When BaGeRuO6 (space group P312) is calculated with r2SCAN and HSE06, the frequency of the most intense IR-active phonon is 477 1/cm, the IR intensity of the most intense mode is 2744 km/mol, the total intensity of the IR-active modes is 7769 km/mol and the largest ω_LO among the polar modes is 718 1/cm.

We ran r2SCAN meta-GGA on Ni4Zr3Sb2As2 (space group I-42m) (300 K) and found that its cubic anharmonic force as a percentage of the harmonic force at classical thermal displacements is 14, its four-phonon percentage of the total scattering rate of heat-carrying phonons is 4 and its Wigner coherence term as a percentage of total κ_L is 3.

When SrGeN2 (space group I-42d) is calculated with r2SCAN meta-GGA (remark: signs depend on the cell's orientation), the d14 coefficient for second-harmonic generation is 11.1 pm/V.

We ran r2SCAN meta-GGA on Zn4TeSe2S (space group I-42m) (600 K) and found that its frequency ω at which the normalized cumulative κ_L of 100 nm grains reaches 50% is 50 1/cm and its frequency ω at which the normalized cumulative κ_L of 100 nm grains reaches 90% is 113 1/cm.

When BiAgO2 (space group P2_1/m) is calculated with HSE06 hybrid DFT, the electronic dielectric constant is 5.68, the refractive index is 2.38, the double refraction is 0.188, the R (below E_g) is 0.167 and the electronic polarisability is 9.75 Å³ per formula unit.

We ran r2SCAN meta-GGA on Ca2SiB2O7 (space group P-42_1m) and found that its heat of formation is -3.08 eV per atom.

We ran r2SCAN+rVV10 on Al2SrTe2Se2 (space group Cccm) and found that its largest phonon frequency in the Brillouin zone is 415 1/cm, its DOS-weighted average phonon frequency ω_av is 165 1/cm, its Debye temperature from the mean lattice vibrational frequency is 317 K, its largest gap in the phonon spectrum is 69 1/cm, its ZPE is 30.7 meV atom⁻¹ and its c_V(298 K) is 0.293 kJ/(kg K).

When hole carriers in BeAs2 (space group C2/c) is calculated with HSE06 with spin–orbit coupling, the (PF/τ)_max (300 K) is 8.5 ×10¹⁰ W/(m K² s), the (PF/τ)_max (600 K) is 28 ×10¹⁰ W/(m K² s) and the (PF/τ)_max (900 K) is 52 ×10¹⁰ W/(m K² s).